{"compound": "Sn₃In₅Cu₄", "space_group": "I4̄2m, no. 121", "method": "HSE06", "formation energy per atom [eV per atom]": -0.03}